| compound | symmetry | case | theory | remark | result |
|---|---|---|---|---|---|
| trigonal Ti3CN2 | P-3m1 | - | DFT (PBE) | - | N(E) within ~0.2 eV of EF 0.393 states/eV per atom; G_Hill 190.7 GPa; Hill Young's modulus EH 462.4 GPa; single-crystal elastic constant C11 519.2 GPa; single-crystal elastic constant C12 137.9 GPa; single-crystal elastic constant C13 149.3 GPa |
| WRuO4 | Cmmm | - | vdW-DF-C09 | - | N(E) within ~0.2 eV of EF 0.443 states/eV per atom |
| rhombohedral bismuth (11-20) surface | - | d_slab = 9.2 Å | DFT (r2SCAN) | doubtful | N(E) within ~0.2 eV of EF 0.197 states/eV per atom |
| L12 Fe3Pt | Pm-3m | (111) surface, 6.4 Å film | DFT (PBE) | - | N(E) within ~0.2 eV of EF 1.277 states/eV per atom; spin polarization near the Fermi level -63.92 %; highest spin magnetic moment among all atomic sites 2.840 Bohr magnetons |
| α-hafnium (10-10) surface | - | d_slab = 11.0 Å | DFT (PBE) | - | N(E) within ~0.2 eV of EF 1.261 states/eV per atom |
| orthorhombic ZnPtCa2 (010) surface | Amm2 | d_slab = 6.3 Å | DFT (PBE) | - | N(E) within ~0.2 eV of EF 0.455 states/eV per atom |
| tetragonal Pb3NiP4 (100) surface | I-42m | d_slab = 14.8 Å | DFT (PBE) | - | N(E) within ~0.2 eV of EF 0.347 states/eV per atom |
| AlVSe2Te2 | Pm | - | PBE+D3(BJ) | - | N(E) within ~0.2 eV of EF 0.518 states/eV per atom; spin polarization near the Fermi level 34.06 %; highest spin magnetic moment among all atomic sites 1.101 Bohr magnetons |
| 1T-chromium ditelluride | - | two-dimensional crystal, layer count 1 | rev-vdW-DF2 | - | N(E) within ~0.2 eV of EF 0.636 states/eV per atom; spin polarization near the Fermi level 69.24 %; highest spin magnetic moment among all atomic sites 2.643 Bohr magnetons |
| 4Ha-niobium diselenide | - | two-dimensional crystal, 5 layers thick | DFT (LDA) | - | N(E) within ~0.2 eV of EF 0.875 states/eV per atom |
| Co5Ge2Si3 | C2/m | (100) surface, 6.0 Å film | DFT (PBEsol) | - | N(E) within ~0.2 eV of EF 0.590 states/eV per atom |
| monoclinic MoW2Si6 (100) surface | C2/m | d_slab = 17.8 Å | optB86b-vdW | - | N(E) within ~0.2 eV of EF 0.258 states/eV per atom |
| orthorhombic NbTi2Hf2N5 (010) surface | Imm2 | d_slab = 4.4 Å | DFT (PBE) | - | N(E) within ~0.2 eV of EF 0.528 states/eV per atom |
| K2NiF4-type VSr2O4 (001) surface | - | d_slab = 6.4 Å | DFT (PBE) | - | N(E) within ~0.2 eV of EF 0.409 states/eV per atom; spin polarization near the Fermi level 84.43 %; highest spin magnetic moment among all atomic sites 0.707 Bohr magnetons |
| rhombohedral FeNi (10-10) surface | R-3m | d_slab = 5.0 Å | DFT (PBE) | - | N(E) within ~0.2 eV of EF 1.045 states/eV per atom; spin polarization near the Fermi level -67.68 %; highest spin magnetic moment among all atomic sites 3.054 Bohr magnetons |
| orthorhombic AlCuRhNi (110) surface | Pmm2 | d_slab = 6.4 Å | DFT (PBE) | - | N(E) within ~0.2 eV of EF 0.870 states/eV per atom |
| pyrite palladium diselenide (010) surface | - | d_slab = 9.4 Å | DFT (PBEsol) | - | N(E) within ~0.2 eV of EF 0.411 states/eV per atom |
| CsCl-type iron monoaluminide (110) surface | - | d_slab = 8.0 Å | DFT (PBEsol) | - | N(E) within ~0.2 eV of EF 0.960 states/eV per atom; spin polarization near the Fermi level -57.78 %; highest spin magnetic moment among all atomic sites 2.042 Bohr magnetons |
| monoclinic Ni2P2As3F3 | Cm | two-dimensional crystal, 2 layers thick | DFT (LDA) | doubtful | N(E) within ~0.2 eV of EF 0.235 states/eV per atom |
| CsCl-type AuMg | - | - | DFT (PBE) | - | N(E) within ~0.2 eV of EF 0.272 states/eV per atom; mean magnitude of the group velocity on the Fermi surface 13.05 10⁵ m/s |
| tetragonal Hf4CN2 (100) surface | I4/mmm | d_slab = 11.2 Å | DFT (r2SCAN) | - | N(E) within ~0.2 eV of EF 0.463 states/eV per atom |
| TiSi (titanium monosilicide) | - | (100)-oriented slab, approx. thickness 13 Å, Cu instead of the outermost Si | DFT (PBE) | - | N(E) within ~0.2 eV of EF 0.660 states/eV per atom; spin polarization near the Fermi level 22.31 %; highest spin magnetic moment among all atomic sites 0.432 Bohr magnetons |
| tetragonal ordered Hf0.25Ti0.75 | P4/mmm | - | r2SCAN+SOC | - | N(E) within ~0.2 eV of EF 1.611 states/eV per atom |
| α-ThSi2-type lanthanum disilicide | I41/amd | - | DFT (PBEsol) | - | N(E) within ~0.2 eV of EF 0.515 states/eV per atom |